Calculated properties

Compound	Space group	Case	Theory	Calculated band gap [eV]
Ba<sub>2</sub>SiS<sub>4</sub>	Ama2, orthorhombic	-	PBEsol+D3	3.0
BaSr<sub>2</sub>CaSe<sub>4</sub> (barium strontium calcium selenide)	P2/m, monoclinic	in the unit cell of BaSr<sub>2</sub>CaTe<sub>4</sub>	HSE06	2.9